Computed values

amorphous phase of InGaZnO4 (270 K/ps quench), O atom (bonded to 2 In and 1 Ga; 3.46 Å from the defect) at interstitial H (charge +1; as a hydroxyl; nearest metals Zn at 2.5 Å, Zn at 2.5 Å, In at 2.7 Å, Ga at 3.0 Å and Ga at 3.0 Å)
functional: r²SCAN
remark: such values missed their lab check; a learned potential made the glass
oxygen-17 quadrupolar coupling C_Q: 5.60 MHz
EFG asymmetry parameter η: 0.59